DFT results

At the PBEsol level, monoclinic C₅Nb₆ (under biaxial strain of +2.4% in the (001) plane) shows a longest distance from C to its first shell of neighbours of 2.285 Å and a strain normal to the (001) plane of -1.557 %.
According to PBEsol, HfNb2CN2 (Imm2) (-1.2% uniaxial strain along [010]) has a longest distance from C to its first shell of neighbours of 2.208 Å and a mean transverse strain of 0.248 %.
At the PBE level, C₆Hf₂Ta₃W (#5) (-2% uniaxial strain parallel to [100]) shows a longest distance from C to its first shell of neighbours of 2.284 Å and a mean transverse strain of 0.503 %.
According to PBEsol, CGeSn₂ (#25) (at 1.5 gigapascals) has a longest distance from C to its first shell of neighbours of 1.971 Å and a change in volume of -2.064 %.
At the PBEsol level, C₂HfN₃Nb₂Zr₂ (#44) (+0.8% uniaxial strain parallel to [100]) shows a longest distance from C to its first shell of neighbours of 2.316 Å and a mean transverse strain of -0.190 %.
At the PBEsol level, orthorhombic CW₂ (-0.8% uniaxial strain parallel to [001]) shows a longest distance from C to its first shell of neighbours of 2.112 Å and a mean transverse strain of 0.245 %.
At the PBE level, C₅Mo₄Ti₄ (#8) (under biaxial strain of +2% in the (010) plane) shows a longest distance from C to its first shell of neighbours of 2.214 Å and a strain normal to the (010) plane of -1.214 %.
At the PBE level, C₅NbTa₂Ti₂ (#12) (under biaxial strain of +0.75% in the (100) plane) shows a longest distance from C to its first shell of neighbours of 2.275 Å and a strain normal to the (100) plane of -0.418 %.
At the rev-vdW-DF2 level, TaSi2C3 (Imm2) shows a longest distance from C to its first shell of neighbours of 1.811 Å.
According to PBEsol, C₇GeSi₈ (#6) (under biaxial strain of -1% in the (100) plane) has a longest distance from C to its first shell of neighbours of 1.987 Å and a strain normal to the (100) plane of 0.617 %.
According to PBEsol, C₂Mn₅ (#15) (under biaxial strain of -1.5% in the (001) plane) has a longest distance from C to its first shell of neighbours of 2.147 Å and a strain normal to the (001) plane of 1.326 %.
According to r2SCAN, Hf3CN2 (P21/m) (-2% biaxial strain in the (001) plane) has a longest distance from C to its first shell of neighbours of 2.262 Å and a strain normal to the (001) plane of 1.375 %.